Simulation summary

When a parallel bilayer of WSi2N4 sliding from AbBcBbA BcCaCcB to AbBcBbA CaAbAaC stacking (at +4% biaxial strain, sites lettered from the bottom, anions in capitals) is calculated with optB86b-vdW (remark: not checked against measurements), the γDW (shear, Frenkel-Kontorova) is 1.725 eV/nm, the tensile domain-wall energy per unit length in the FK model is 2.744 eV/nm and the Frenkel–Kontorova soliton width for a tensile wall is 9.87 nm.
When O_i in a-Ga-Zn-O (Ga:Zn = 1:1) (at a site where it rests at charge 0 as a peroxide ion, with O bonded to Ga at 1.92 Å, Ga at 1.93 Å, and O bonded to Zn at 2.04 Å, Zn at 2.13 Å) is calculated with r2SCAN (remark: a learned potential made the glass; not checked against measurements, and a related check on crystals missed; the RPA puts such levels lower in energy; one site in one model; may include the glass's own relaxation; includes a lasting rearrangement of the glass), the (-2/0) CTL below the CBM is 1.30 eV.
We ran r²SCAN + Kubo-Greenwood on PBEsol geometries on titanium atoms randomly occupying aluminum lattice sites in AlRu [Pm-3m] (2.8 per 100 lattice sites, or 6% of the Al sites, atoms at rest, averaged over directions) and found that its residual electrical resistivity is 9.0 μΩ·cm and its residual electrical resistivity normalized by defect concentration is 3.2 μΩ cm per % of sites.
When magnesium on the titanium sublattice at the γus configuration for (10-10) slip by 1/3[-12-10] in Ti [P6₃/mmc] is calculated with r2SCAN (remark: this method probably overstates the magnetism), the dNN(Mg), site closest to fault plane is 2.783 Å and the nearest-neighbor distance of Mg far from the fault is 2.903 Å.
We ran r2SCAN on an O atom (bonded to 3 Ga; 3.39 Å from the defect) at interstitial H (charge -1; as H on metal; nearest metals In at 1.7 Å, In at 3.0 Å, Ga at 3.1 Å, Ga at 3.3 Å and Ga at 3.6 Å) in amorphous In-Ga-Zn oxide (In:Ga:Zn = 2:3:1) (remark: not checked against measurements; a learned potential made the glass; usually not the lowest form at this charge; without the cell's charged background, about 0.2 eV higher per unit of positive charge; with the core hole its sign may differ) and found that its ΔEB(O 1s, initial state) with respect to the pristine-film O average is 0.23 eV and its ΔEB(O 1s, initial state) with respect to the same site in the defect-free cell is -0.06 eV.
We ran r²SCAN on HSE06 geometries on a defect pair of a beryllium atom occupying a gallium lattice site and the lithium interstitial (Be_{Ga}–Liᵢ) in β-Ga₂O₃ [C2/m] (charge +1, spin 1/2, on the Ga site with 4 O at a mean 1.84 Å, about Cs symmetry, nucleus: Ga with 4 O at 1.82 to 1.89 Å, 4.25 Å from the atom with the most spin, mean of 2 alike) and found that its ⁶⁹Ga quadrupole coupling constant is 19.9 MHz and its spin-up minus spin-down electron count in the atom's Voronoi cell is 0.001 electrons.
When an O atom (in C6H13O3V; bonded to C and V) of the adsorbed product of the step O-VO(OiPr)2* + H → O-VO(OiPr)(OCMe2)* + H2 (earlier: VO(OiPr)3 binds at O-H and loses OiPr as iPrOH) on hydroxylated α-cristobalite SiO₂(101) (single silanols, 4.9 OH/nm²) (coverage 0.61 per nm²) is calculated with PBEsol ΔSCF on r²SCAN+rVV10 geometries (remark: not checked against measurements; the product may have lower forms; less sure, as electrons probably drifted into a level that the hole pulls down), the core-level O 1s binding-energy shift (relative to O bonded to C and V in gaseous VO(OiPr)3) is 1.12 eV.
When a Ga atom (bonded to 4 O; to 5 O without the defect; 2.81 Å from the defect) at interstitial H (charge -1; as a hydroxyl; nearest metals Ga at 2.4 Å, In at 2.7 Å, Ga at 2.8 Å, Ga at 3.1 Å and Ga at 3.2 Å) in In-Ga-O in the amorphous phase (In:Ga at. ratio 1:2) is calculated with r2SCAN (remark: such values missed their lab check; a learned potential made the glass; metals trap two of the electrons, and in HSE06 such forms are almost never as stable as charge +1; includes a lasting rearrangement of the glass), the ⁷¹Ga C_Q is 13.8 MHz and the electric field gradient asymmetry parameter is 0.73.
When the gas-phase silylation MoBr4 + Si2Cl6 → Mo(SiCl3)Br3 + SiBrCl3 is calculated with transition-state theory with Eckart tunneling on r²SCAN-D4//ωB97X-D3(BJ) (remark: not checked against measurements), the base-10 logarithm of the limiting high-pressure rate constant k∞ in cm³ molecule⁻¹ s⁻¹ at 100 °C is -41.1, the base-10 logarithm of the limiting high-pressure rate constant k∞ in cm³ molecule⁻¹ s⁻¹ at 200 °C is -35.7, the base-10 logarithm of the limiting high-pressure rate constant k∞ in cm³ molecule⁻¹ s⁻¹ at 300 °C is -32.1 and the base-10 logarithm of the limiting high-pressure rate constant k∞ in cm³ molecule⁻¹ s⁻¹ at 400 °C is -29.6.
When the aqueous cleavage of the Si-Si bond of SiH2F-SiH3 (a cluster model of silicon) by NH2O⁻ (3 further explicit waters, etchant at 1 mol/L, associative path) is calculated with ωB97M-V/C-PCM//B3LYP-D4 (remark: this method missed its lab check), the ΔGRC relative to isolated reactants (T = 25 °C) is 24.0 kJ/mol, the Gibbs free energy at 25 °C of adduct intermediate Int1 referenced to the infinitely separated reactants is -35.5 kJ/mol, the G_rel(TS2) at 25 °C (Si–O bond making, isolated reactants = 0) is 10.3 kJ/mol, the ΔG(IM2) relative to isolated reactants (adduct, T = 25 °C) is -9.0 kJ/mol, the Gibbs energy of the third transition state relative to the separated reactants, Si-Si breaks, 25 °C is 3.6 kJ/mol and the ΔG(INT3) vs. separated reactants (bond broken, new group on the center, 25 °C) is -42.6 kJ/mol.
We ran HSE06 on r²SCAN+rVV10 geometries on polar orthorhombic ZrO₂ (space group 29) with cation-site Ga at 6.25% and compensating O vacancies on 1.56% of the O sublattice ((111) film at 0% biaxial strain, one quasi-random Zr30Ga2O63 cell, uniform polarization reversal with oxygen crossing the cation planes, through Pbcm) and found that its computed VBM–CBM gap (at the transition state) is 4.96 eV.
When a defect pair of an iron atom occupying a gallium lattice site and a magnesium atom occupying a gallium lattice site (Fe_{Ga}–Mg_{Ga}) in hexagonal GaN (charge -1, spin 5/2, about Cs symmetry, nucleus: Ga with 4 N at 1.94 to 1.95 Å, 3.18 Å from the atom with the most spin) is calculated with HSE06 (remark: the isotropic part lacks core polarization), the Fermi contact term for ⁶⁹Ga is 6.45 MHz and the ⁶⁹Ga anisotropic hyperfine parameter b (A∥ = a + 2b) is 0.91 MHz.
When Mo on Ti's site in rutile TiO2 [P42/mnm] (net spin 1 μB at charge +1 and 2 μB at charge 0) is calculated with HSE06 (remark: depends on the cell's size; the host also self-traps holes; such values missed their lab check), the PL FWHM (0 K, hole capture, initial charge 0) is 0.44 eV.
We ran r²SCAN molecular dynamics on one impact of a neutral 25 eV Ar atom on two-dimensional WSe₂ monolayer (incident along the normal, aimed at a point 0.1 Å from the highest W atom, on a line that passes 1.84 Å from Se at the top and 1.87 Å from Se at the top, slab at 0 K, depths below the host's highest atom, negative above it) (remark: one trajectory, not a mean) and found that its potential energy change ΔV at 45.4 fs along the trajectory is 16.24 eV, its potential energy change ΔV at 63.8 fs along the trajectory is 12.68 eV, its potential energy change ΔV at 77 fs along the trajectory is 13.52 eV, its potential energy change ΔV at 89.3 fs along the trajectory is 13.82 eV, its potential energy change ΔV at 101.4 fs along the trajectory is 13.75 eV and its potential energy change ΔV at 113.5 fs along the trajectory is 13.63 eV.
We ran r²SCAN ΔSCF on r²SCAN+rVV10 geometries on a surface O atom (bonded to H and 2 La, and to Al of the adsorbate; donating an H bond to O; 0.1 Å above the adsorbate-free surface's top heavy atom) beside the adsorbed product of the step O-AlMe(OiPr)* + H2O → O-Al(OH)(OiPr)* + CH4 (earlier: AlMe2(OiPr) monomer binds at O-H and loses Me as CH4) on hydroxyl-covered hexagonal La₂O₃(0001) bearing 10.0 OH groups per square nanometer (coverage 0.83 per nm²) (remark: its lab check passed, but had no case like this; one of several forms of this termination; the surface is metastable, as it has a lower form; the substrate's O line converged slowly; the product may have lower forms; a little less sure, as it converged slowly) and found that its ΔEB(O 1s) relative to the substrate line is 3.22 eV and its final-state contribution to the O 1s core-level shift relative to the substrate peak is 1.58 eV.
When a defect pair of a sulfur atom occupying an oxygen lattice site and a vacant oxygen site (S_{O}–Va_{O}) in B4 ZnO (charge +1, spin 1/2, about Cs symmetry, nucleus: Zn with 3 O at 1.91 to 1.94 Å, 3.51 Å from the atom with the most spin) is calculated with HSE06 (remark: this charge is never the stable one), the zinc-67 nuclear quadrupole coupling constant (NQCC) is 52.9 MHz, the asymmetry parameter η is 0.23, the spin-up minus spin-down electron count in the atom's Voronoi cell is 0.075 electrons, the net s-electron spin within the atom's projector augmented-wave sphere is 0.003 electrons, the site-projected net spin of p character (PAW sphere) is 0.009 electrons and the d-orbital spin population in the atom's PAW sphere is 0.005 electrons.